Computed values

rev-vdW-DF2 run on bond-breaking step MoOCl4* → MoOCl3* + Cl* on oxygen-precovered molybdenum (110), 10.7 O nm⁻², simulation cell of 1.12 nm² in the surface plane (remark: the layer has a lower arrangement that the search missed; the barrier may be far too high, as the path may not begin at the reactant's lowest pose; the layer rearranges into a higher form than its reference, and a lower one may exist; a lower path, on which other bonds change too, may exist) finished: Mo-Cl distance in the transition state (breaking bond) = 2.95 Å, magnitude of the transition state's imaginary frequency (rigid slab) = 77 cm-1, net Bader charge on the adsorbate in the transition state = -1.24 e, zero-point correction to the forward barrier = -0.01 eV
rev-vdW-DF2 run on reaction MoO2Cl2* + Si* → MoO2Cl* + SiCl* on Si-terminated tetragonal MoSi2(112) precovered with 16.9 Si per nm², simulation cell of 1.24 nm² in the surface plane (remark: the layer has a lower arrangement that the search missed; the surface itself rearranges; the layer rearranges into a lower form than its reference; the barrier may be too low, as DFT didn't follow the whole path; DFT didn't follow the whole path) finished: Mo-Cl distance in the transition state (breaking bond) = 2.40 Å, Cl-Si distance in the transition state (forming bond) = 3.62 Å, magnitude of the transition state's imaginary frequency (rigid slab) = 47 cm-1, net Bader charge on the adsorbate in the transition state = -2.81 e, zero-point correction to the forward barrier = -0.01 eV
rev-vdW-DF2 run on MoCl5* → MoCl4* + Cl* on the Mo/N-terminated β-Mo2N(001) surface (remark: it probably has a faster way to split) finished: Mo-Cl distance in the transition state (breaking bond) = 2.90 Å, magnitude of the transition state's imaginary frequency (rigid slab) = 89 cm-1, net Bader charge on the adsorbate in the transition state = -1.46 e, zero-point correction to the forward barrier = -0.02 eV